DFT results

- La2Au2Al (P4/mbm), (101) surface, 10.8 Å film: vdW-DF3-opt1 vacuum work function 3.12 eV
- full-Heusler ScAu$_{2}$Al (110), t$_{film}$ = 4.6 Å: vdW-DF-cx vacuum work function 3.80 eV
- BaCu$_{2}$Al (10$\bar{1}$0) (R$\bar{3}$m, no. 166), t$_{film}$ = 7.4 Å: HSEsol vacuum work function 3.44 eV
- BaPt2As2 (I4/mmm), (100) surface, 6.7 Å film: LDA vacuum work function 3.79 eV
- TaNbC (P3m1), (11-20) surface, 4.7 Å film: r2SCAN vacuum work function 3.46 eV
- LaYIrGa (010) (Amm2, no. 38), t$_{film}$ = 6.2 Å: BLYP vacuum work function 2.23 eV
- Ru$_{3}$RhAl$_{4}$ (110) (P4/mmm, no. 123), t$_{film}$ = 8.4 Å: r2SCAN vacuum work function 4.77 eV
- MoIr$_{3}$Al$_{2}$ (110) (P4/mmm, no. 123), t$_{film}$ = 4.1 Å: LDA vacuum work function 5.19 eV
- BaCa$_{2}$Au$_{2}$ (110) (Cmc2$_{1}$, no. 36), t$_{film}$ = 8.3 Å: HSE06 vacuum work function 2.51 eV
- CBiO$_{3}$, neutral C vacancy defect in a sheet, 40-atom host supercell: PBEsol (remark: doubtful) vacuum work function 5.02 eV
- Ir2O2F3 (C2/c), (110) surface, 8.7 Å film: LDA vacuum work function 5.92 eV
- PdAgSn$_{2}$, (11-20) film, ca. 10 Å thick: PBEsol vacuum work function 4.51 eV